{"formula": "Zr6PdZn", "sg": "Pm-3, #200", "xc": "DFT (r2SCAN)", "remark": "the magnetic order is undecided", "largest local moment [μB]": 0.06, "volume magnetization μ_0M [T]": 0.05, "abs(P(E_F)) [%]": 2, "min(E_non-FM) − E_FM [meV per magnetic atom]": 0.0}
{"formula": "Tb7MnI12", "sg": "R-3", "case": "(10-10) surface", "xc": "DFT (r2SCAN)", "surface energy γ [J/m2]": 0.16}
{"formula": "Na2ZnSiO4", "sg": "Pc, #7", "xc": "r²SCAN+rVV10", "lowest optical phonon frequency at Γ [cm^-1]": 100, "top of the phonon spectrum at Γ with the LO–TO correction applied [cm^-1]": 991}
{"formula": "MgFe(CO3)2", "sg": "R-3", "xc": "r²SCAN+U", "remark": "the magnetic order is undecided", "net spin moment [Bohr magnetons per atom]": 0.00}
{"formula": "Sr3Zn4Al2", "sg": "C2/m, #12", "case": "(1 0 0) facet", "xc": "DFT-PBEsol", "surface energy γ [J/m2]": 0.66}
{"formula": "Ca6ZrSe8", "sg": "Fm-3m", "xc": "DFT (r2SCAN)", "net spin moment [Bohr magnetons per atom]": 0.00}
{"formula": "Hg5O2F5", "sg": "C2/m, #12", "xc": "r²SCAN+rVV10", "formation energy [eV/atom]": -1.18}
{"formula": "AgSbTe", "sg": "Pnma, #62", "xc": "DFT (r2SCAN)", "net spin moment [Bohr magnetons per atom]": 0.00}
{"formula": "SrGeOSe2", "sg": "P212121", "xc": "AMSET without the carriers' screening of phonons (r²SCAN's bands fitted to HSE06's, with spin-orbit coupling)", "AMSET-calculated electron mobility μ_e at 900 K [cm²/Vs]": 6, "n-type PF_max at 900 K calculated with AMSET [μW/(cm K²)]": 1.2, "Seebeck coefficient calculated with AMSET at 900 K and an electron concentration of 10¹⁹ cm⁻³ [μV K⁻¹]": -302, "maximum figure of merit zT under electron doping at 900 K using an assumed lattice thermal conductivity": 0.10, "AMSET electron mobility along the second-best axis at 900 K [cm²/Vs]": 6, "Fröhlich scattering rate for electrons in the pristine material at 900 K [per ps]": 585.8}
{"formula": "Li2PdGe", "sg": "F-43m, #216", "xc": "r²SCAN, from the Fermi surface", "⟨ω_p⟩ [eV]": 7.47}
{"formula": "Cu2InSe3", "sg": "Cc, #9", "xc": "HSE06+D3", "formation energy [eV/atom]": -0.36}
{"formula": "InTi4N3", "sg": "P6_3/mmc, #194", "xc": "DFT (r2SCAN)", "shear modulus G [GPa]": 144, "modulus of elasticity in tension [GPa]": 349}
{"formula": "Sc6TcBi2", "sg": "P-62m, #189", "xc": "DFT (r2SCAN)", "density [g/cm^3]": 6.21, "formation energy with respect to competing phases [meV atom⁻¹]": -46, "atomization energy per atom [eV/atom]": 4.44, "DOS at the Fermi level [per eV per atom]": 0.47}
{"formula": "LiBeAs", "sg": "P4/nmm", "xc": "DFT (r2SCAN)", "a-axis lattice thermal conductivity at room temperature (r2SCAN, phonon BTE) [W m⁻¹ K⁻¹]": 9.98, "r2SCAN lattice thermal conductivity κ_L in the b direction at room temperature from the phonon Boltzmann equation [W m⁻¹ K⁻¹]": 9.98, "c-axis lattice thermal conductivity at room temperature from the Boltzmann transport equation with r2SCAN [W m⁻¹ K⁻¹]": 4.65, "mean free path above which phonons carry half of the heat at room temperature (Boltzmann transport, r²SCAN) [nm]": 17.9, "average lattice thermal conductivity κ_L at room temperature without isotope scattering (Boltzmann transport equation, r2SCAN) [W m⁻¹ K⁻¹]": 8.23, "four-phonon scattering rate of heat-carrying phonons normalized to their total rate at room temperature (Boltzmann equation, r2SCAN functional) [%]": 9.4}
{"formula": "ordered ZnSnSb0.5P1.5", "sg": "C2, #5", "case": "temperature: 300, mass of: Sb, mass: 31.0", "xc": "Boltzmann equation in r²SCAN+rVV10, with Sb's mass set to 31", "coherence fraction κ_C/(κ_P + κ_C) at room temperature from r2SCAN BTE calculations with one element's mass modified [%]": 0.29, "four-phonon scattering fraction for heat-carrying modes at room temperature from the Boltzmann transport equation with r2SCAN and an altered atomic mass for one element [%]": 16.7, "phonon mean free path at 50% cumulative lattice thermal conductivity at room temperature (BTE, r2SCAN, one element's mass changed) [nm]": 368.1, "a-axis lattice thermal conductivity κ_lat at room temperature with mass substitution on one element (r2SCAN, phonon BTE) [W m⁻¹ K⁻¹]": 28.88, "b-direction κ_ph at room temperature from the Peierls–Boltzmann equation at the r²SCAN level, with one element assigned a different atomic mass [W m⁻¹ K⁻¹]": 26.05, "phonon thermal conductivity in the c direction at room temperature from the BTE with r2SCAN force constants and one element assigned a different mass [W m⁻¹ K⁻¹]": 28.95}
{"formula": "Sc4Ni2InSi4", "sg": "C2/m, #12", "xc": "DFT (r2SCAN)", "twice the first moment of the Eliashberg function α²F(ω) [meV²]": 164, "r2SCAN logarithmically averaged phonon energy ħω_log, with the spin-orbit coupling correction if any [meV]": 21.9}